[DD-RSH-CAM] alpha-Al2O3, Sr substituting for Al: nearest-neighbour distance dNN of Sr (neighbour: O), charge +1 = 2.16 Å, Δr(Sr) from the lattice site, q = +1 = 0.50 Å, nearest-neighbour distance dNN of Sr (neighbour: O), charge 0 = 2.15 Å, Δr(Sr) from the lattice site, q = 0 = 0.50 Å, nearest-neighbour distance dNN of Sr (neighbour: O), charge -1 = 2.14 Å, Δr(Sr) from the lattice site, q = -1 = 0.47 Å